Computed values

Task: estimate the vdW-DF result for In3AlPAs3 (Cm).
Answer: formation energy -0.34 eV per atom

Task: estimate the PET-OMAD-S+D3(BJ) (machine-learned potential) result for RbCu2VS4 (Ama2, no. 40).
Answer: formation energy -0.89 eV per atom

Q: What does DFT (PBEsol) give for Mo2Al3 (C2/m)?
A: The formation energy is -0.18 eV per atom.

Task: estimate the r2SCAN meta-GGA result for CdGa4Sb4Se (R3m, no. 160).
Answer: formation energy -0.33 eV per atom

Task: estimate the DFT (PBEsol) result for CaSn4S5 (Immm, no. 71).
Answer: formation energy -0.80 eV per atom

Task: estimate the TM result for BaSn2Te3 (P-3m1).
Answer: formation energy -0.77 eV per atom

Q: What does r2SCAN meta-GGA give for HfRhPtAl (I-4m2, no. 119)?
A: The formation energy is -1.08 eV per atom.

Task: estimate the DFT-LDA result for TlIn3Br4 (Cmmm) (remark: doubtful: it includes the strain energy of another functional's geometry).
Answer: formation energy -0.77 eV per atom

Q: What does DFT (PBEsol) give for GaAlNP (P3m1, no. 156)?
A: The formation energy is -0.52 eV per atom.

Task: estimate the HSE06 hybrid DFT result for Ti6VMoC4 (R3m, no. 160).
Answer: formation energy -0.66 eV per atom

Q: What does SevenNet-l3i5 (machine-learned potential) give for Ba3Hf3Sb2P4 (P-1, no. 2)?
A: The formation energy is -0.97 eV per atom.

Q: What does SevenNet-0 (machine-learned potential) give for Ti2CoP (Amm2, no. 38)?
A: The formation energy is -0.91 eV per atom.

Task: estimate the PET-OMat-S (machine-learned potential) result for CoBiS (Pmn21, no. 31).
Answer: formation energy -0.18 eV per atom

Q: What does DFT (PBEsol) give for ordered CdPbSe0.5Te1.5 (R3m, no. 160)?
A: The formation energy is -0.28 eV per atom.

Q: What does r2SCAN meta-GGA give for CuAgCdSnS4 (I-4)?
A: The formation energy is -0.51 eV per atom.

Q: What does DFT (PBEsol) give for Ba4Ag3AuAs2P2 (Imm2, no. 44) (remark: doubtful: it relaxed to a cell whose proportions differ from the given one's by over 8%)?
A: The formation energy is -0.83 eV per atom.

Task: estimate the DFT (PBEsol) result for AlGeSb (P-3m1, no. 164).
Answer: formation energy 0.05 eV per atom

Q: What does SevenNet-0+D3(BJ) (machine-learned potential) give for arsenic oxychloride (P4/nmm, no. 129)?
A: The formation energy is -0.91 eV per atom.

Task: estimate the RPA@r2SCAN result for KYSe2 (P-3m1).
Answer: formation energy -2.00 eV per atom

Task: estimate the r2SCAN+rVV10 result for ordered SnZnSe0.5Te1.5 (R3m, no. 160).
Answer: formation energy -0.29 eV per atom

Q: What does PET-OMat-S (machine-learned potential) give for TlCuAgInCl6 (R3, no. 146)?
A: The formation energy is -0.99 eV per atom.

Q: What does PET-OMAD-S (machine-learned potential) give for ordered Ge0.1Si0.9 (Imm2, no. 44)?
A: The formation energy is 0.00 eV per atom.

Task: estimate the GAM result for HfTaAu (P4/nmm, no. 129).
Answer: formation energy -0.17 eV per atom

Q: What does r2SCAN meta-GGA give for K2HOCl (P21/m, no. 11)?
A: The formation energy is -1.75 eV per atom.